DFT results

AsInLiPZn (P3m1)
functional: HSE06 with spin-orbit coupling where it matters
electron effective mass: 0.13 m_e

Bi₂Pb₁₂Se₁₅ (I4/m), carriers: electrons
functional: HSE06 with spin-orbit coupling where it matters, over all directions
electron effective mass: 0.15 m_e

Bi₂Se₃ (Fddd), carriers: electrons
functional: HSE06 with spin-orbit coupling where it matters, over all directions
electron effective mass: 0.16 m_e
observed: Bi2Se3 (R-3m): electron mass 0.16 m_e (density-of-states, from transport, extrapolated to band edge)

cubic N₄Zr₃
functional: HSE06 with spin-orbit coupling where it matters, over all directions
electron effective mass: 0.41 m_e

GePtS (Pca2₁), carriers: electrons
functional: HSE06 with spin-orbit coupling where it matters, over all directions
electron effective mass: 0.27 m_e

AlNO₂Si (Cc)
functional: r2SCAN, without spin-orbit coupling, over all directions
electron effective mass: 0.46 m_e

Mg2SeS (R-3m)
functional: HSE06 with spin-orbit coupling where it matters, over all directions
electron effective mass: 0.48 m_e

Ag₂O₄SiZn (I4̄)
functional: HSE06 with spin-orbit coupling where it matters
electron effective mass: 0.37 m_e

InS (C2/m), carriers: electrons
functional: HSE06 with spin-orbit coupling where it matters, over all directions
electron effective mass: 0.34 m_e
observed: InS (orthorhombic, Pnnm): electron mass 0.4 m_e

AlGeTe (R-3m)
functional: HSE06 with spin-orbit coupling where it matters, over all directions
electron effective mass: 0.11 m_e

tellurobismuthite (Bi₂Te₃)
functional: HSE06 with spin-orbit coupling where it matters, over all directions
electron effective mass: 0.16 m_e
observed: electron mass 0.58 m_e (tetradymite, density-of-states)

olivine-type GeInLiO₄, carriers: electrons
functional: HSE06 with spin-orbit coupling where it matters
electron effective mass: 0.35 m_e

ordered Sn₀.₅Ge₀.₅S (Pmn2₁)
functional: r2SCAN, over all directions
electron effective mass: 0.30 m_e

Ba2PbTiO6 (P4mm)
functional: r2SCAN, without spin-orbit coupling, over all directions
electron effective mass: 0.45 m_e

Bi₄F₉Mg₂NaO₄ (Cc)
functional: r2SCAN meta-GGA
electron effective mass: 0.63 m_e

I₂Pb₂Te (R3̄m)
functional: HSE06 with spin-orbit coupling where it matters, over all directions
electron effective mass: 0.20 m_e